First-principles data

## C12H4I4O2S4 [P-1], at 2 GPa
r2SCAN+rVV10 results
theoretical band gap: 0.00 eV

## tetragonal GaRh6Zr [P4/mmm, tetragonal]
r2SCAN meta-GGA results
calculated density: 11.10 g/cm3
mean NN distance: 2.693 Å
unit-cell edge length a: 5.496 Å
unit-cell edge length c: 3.854 Å
mean distance between the zirconium site and the 12 closest atoms: 2.771 Å

## Cd4La3LuPd8 [R-3m]
PET-OMat-S (machine-learned potential) results
isotropic shear modulus μ (Hill approximation): 25.37 GPa
modulus of elasticity (Hill average): 67.89 GPa
elastic constant C11: 128.4 GPa
elastic constant C12: 68.95 GPa
elastic constant C13: 50.27 GPa
elastic constant C33: 72.44 GPa

## hexagonal Lu3O [P63/mcm, hexagonal]
PET-OMat-S (machine-learned potential) results
average volume per atom: 21.7 Å3/atom